Within DFT (PBEsol), the (110) surface plane of ordered Ga0.5Al0.5Bi (#122) (4.5-Å-thick slab) is found to have a calculated Eg (direct) of 1.103 eV.

Within DD-r2SCANH, a Hf dopant on a Cu site (Hf_Cu) in chalcopyrite CuBSe2 (site fraction 1/8) (remark: doubtful: the moment doesn't fit the electron count, so bands are partly filled on this k-mesh) is found to have a calculated largest eigenvalue gap in the neighborhood of the Fermi level of 1.120 eV, a calculated gap between the highest occupied and lowest unoccupied levels of 0.000 eV, a total magnetic moment per cell of 1.25 μB and a largest local magnetic moment (spin contribution) of 0.659 μB.

The (110) surface plane of Ti4RuPd (#123) (8.6-Å-thick slab) was studied in DFT (r2SCAN), where its average distance from each atom to its closest neighbor equals 2.610 Å, its film thickness (nucleus to nucleus) equals 6.478 Å and its minimum atomic pair distance r_min equals 2.532 Å.

Within DFT (r2SCAN), Ba2CoMoO6 (#225) is found to have a lattice constant a of 8.057 Å. As measured, Ba2CoMoO6 (Fm-3m) has a = 8.086 Å.

The (001) surface plane of cubic PdSe2 (12.5-Å-thick slab) was studied in DFT (r2SCAN), where its γ_surf equals 0.26 J m⁻².

Within DFT (PBEsol), a neutral vacancy on the W sublattice (V_W) (next to 4 Ta and 4 W) in TaW2Mo (#47) (32-atom cell, μi = μi(pure element)) is found to have an E_form of 3.91 eV.

Cu3NiTe3Se (R3m) was studied in DFT (PBEsol), where its polycrystalline longitudinal sound velocity equals 2.605 km s⁻¹, its speed of sound (shear waves, polycrystal) equals 1.308 km s⁻¹ and its θD from elastic constants equals 157.1 K.

Within rVV10, ordered InSbSe1.5Te1.5 (#12) is found to have a DOS near EF (about ±0.2 eV) of 0.366 states/eV per atom, a GH of 15.55 GPa, a polycrystalline Young's modulus (Hill) of 40.77 GPa and a Poisson's ratio (Voigt–Reuss–Hill average) of 0.311.